## trigonal Zn2LaSrSi2 [#164], +0.75% (0001) biaxial strain
DFT (PBEsol) results
volume per atom: 23 Å3/atom

## ZnMn2SnO6 [R3], spins alternating (0001) planes
DFT (PBEsol) results
volume per atom: 11 Å3/atom